At the DFT-PBE level, HfZrGe2O8 (I-4) (remark: doubtful) shows a direction-averaged hole mass mh (harmonic mean) of 1.498 m₀.